a free-standing Hf₀.₅Zr₀.₅O₂ slab (parent phase: monoclinic P21/c, orientation: (-111), cation layers: 5) (alternating Hf and Zr planes, 3 NH₃ adsorbed per 44 Å² cell on each surface) was studied in r2SCAN+rVV10 (remark: not checked against measurements; sensitive to the arrangement of H; the k-mesh can miss a band edge), where its EA (bulk band edge, higher-vacuum-level surface) equals 0.29 eV and its electron affinity E_vac − EC (bulk EC, lower of the two faces' vacuum levels) equals 0.27 eV.
Within one-shot HSE06 on r2SCAN+rVV10 orbitals and geometries, a free-standing ZrO₂ slab (parent phase: monoclinic P21/c, orientation: (-111), cation layers: 5) (adsorbate density 1 NH₃/44 Å² on each face) (remark: not checked against measurements; sensitive to the arrangement of H; the k-mesh can miss a band edge) is found to have an EA (bulk band edge, mean of both faces) of 1.10 eV.
a vacuum-separated HfO₂ (100) slab containing 6 cation planes and constructed from the antipolar orthorhombic structure (space group Pbca) (indices for (a, b, c) = (10.0, 5.2, 5.0) Å, 2 HF(ads) per 26 Å² on each side) was studied in HSE06 on r2SCAN+rVV10 geometries (remark: not checked against measurements; sensitive to the arrangement of H; the k-mesh can miss a band edge), where its EA (bulk band edge, mean of both faces) equals 2.87 eV.